When a Sb-on-Te substitution (Sb_Te) in Al2Te3 (#169) is calculated with r2SCAN+rVV10, against HSE06's band edges, the donor transition level below the conduction band minimum is 1.58 eV, the acceptor level above the VBM is 1.22 eV, the deepest defect level measured from the nearest band edge is 0.80 eV, the acceptor PL peak energy is 1.00 eV and the classical capture barrier height in the configuration coordinate diagram is 1.15 eV.
When ordered Ge0.75Si0.25Te (#166) is calculated with r2SCAN+rVV10, the density ρ is 5.64 g/cc, the cohesive energy is 3.39 eV per atom and the DOS at the Fermi level is 0.064 per eV per atom.
When Bi8Ni6Co2Zr2Y8CsTe4 (#6) is calculated with r2SCAN+rVV10, the mean atomic volume is 27 Å³ per atom.
We ran r2SCAN+rVV10 on GaZn2SbN4 (#7) and found that its ΔE_f is -0.2 eV per atom.
When a (011)-oriented surface of VCr2O5 (#63) is calculated with r2SCAN, the surface energy is 1.2 J/m^2.
When Al5MnAg8K2F28 (#3) is calculated with r2SCAN+rVV10 (remark: the magnetic order is undecided), the maximum atomic magnetic moment μ_max is 3.30 Bohr magnetons, the magnetic polarization J is 0.08 T and the energetic preference for ferromagnetism over the lowest-lying alternative ordering is 0.0 meV per magnetic atom.
We ran HSE06 with spin-orbit coupling on ordered MgBe3Te3.5Se0.5 (#115) and found that its Rashba-like share of the spin pattern at the bottom of the conduction band (HSE06 hybrid functional) is 0.00 %, its valley splitting at the valence band maximum (HSE06) is 0.000 meV and its difference between the minimum direct gap and the fundamental gap (HSE06+SOC) is 0.08 eV.
We ran r2SCAN+rVV10 on a (201)-oriented surface of Cs2SiTe3 (#12) (remark: about 0.7 eV more on a face of like energy) and found that its ionisation potential from a semi-local functional is 3.64 eV and its electron affinity χ from a semilocal functional is 2.24 eV.
When a (100)-oriented surface of Zn9O9HF (#6) is calculated with r2SCAN+D3, the ionisation potential from a semi-local functional is 8.04 eV and the electron affinity χ from a semilocal functional is 6.66 eV.
When V2Y2CaSi3O12 (#142) is calculated with r2SCAN, the calculated E_gap is 0.9 eV.
We ran r2SCAN on a (110)-oriented surface of L21 ZrFe2Si (NSP calculation) and found that its vacuum work function is 4.0 eV.
We ran r2SCAN+rVV10 on IrNd6Te5 (#12) (remark: 4f moments left out; the magnetic order is undecided) and found that its magnetic moment per atom is 0.1 μ_B/atom.
We ran r2SCAN+rVV10 on RhCuP2O7 (#4) and found that its ΔE_f is -1.7 eV per atom.
When AlGa2Co (#63) is calculated with r2SCAN, the mean formation energy of a set of vacancies is 0.76 eV.
We ran r2SCAN+U on ordered K0.5Li0.5FeSi2O6 (#12) and found that its density ρ is 3.28 g/cc.
We ran r2SCAN on Sr5In2Al3Sn (P-6m2) and found that its ΔE_f is -0.5 eV per atom.
When Al2Ni6Ho3 (#229) is calculated with r2SCAN, the shear elastic modulus is 59 GPa and the E-modulus is 151 GPa.
When AlSr2LiSb2Se (#10) is calculated with r2SCAN, the K_0 is 41 GPa.
We ran an optimally tuned hybrid (PBE-based) on CuLu2NaSe4 (#10) and found that its tuned short-range exact-exchange mixing parameter is 34.3 % and its spatial spread of the Wannier orbital on which the hybrid functional is tuned is 2.49 Å².
We ran r2SCAN on the (0001) surface of GeAs (R3m) and found that its surface energy is 0.1 J/m^2.
We ran r2SCAN on TaZrSi2PS (#129) and found that its magnetic moment per atom is 0.0 μ_B/atom.
We ran r2SCAN, against HSE06's band edges on N on O's site in β-HfMo2O8 (C2/c) and found that its classical capture barrier height in the configuration coordinate diagram is 0.62 eV and its acceptor PL peak energy is 1.49 eV.
When B2 NiAl (Pm-3m) is calculated with r2SCAN, the mean formation energy of a set of vacancies is 0.96 eV.
When Ca7Bi2S10 (P-1) is calculated with r2SCAN, the ΔE_f is -1.9 eV per atom.
When B20 FeGe (#198) is calculated with OFR2, the ΔE_f is 0.0 eV per atom.
When the (01-11) surface of PdPt3Sn4 (P-3m1) is calculated with r2SCAN, the surface energy is 1.2 J/m^2.
We ran r2SCAN+rVV10 on AgTaF8 (P-1) and found that its ΔE_f is -2.5 eV per atom.
We ran HSE06, as a correction to r2SCAN+rVV10 on the (0001) surface of RbLa2PS2 (P-3m1) (remark: about 2.6 eV more on a face of like energy) and found that its ionization potential from the HSE06 hybrid functional is 1.83 eV and its HSE06 electron affinity is 0.08 eV.
We ran r2SCAN on Na2Si2O5 (#108) and found that its ΔE_f is -2.6 eV per atom. Experimentally, Na2Si2O5 (monoclinic, P21/c) has a formation enthalpy of -2473.6 kJ/mol (298 K).
We ran r2SCAN+rVV10 on Tc3Mo3Rb2Sb3Se3 (#174) and found that its ΔE_f is -0.5 eV per atom.
When Y6Nd6B5I49 (#5) is calculated with HSE06 (remark: 4f levels left out), the calculated E_gap is 3.4 eV.
When HfGe2O6 (#162) is calculated with PBEsol, the static ε_r is 19.